r2SCAN+rVV10 run on MnReAl10 (Imm2) finished: E_mix (ref. MnAl5 and ReAl5, both P-62m) = 4.314 meV per atom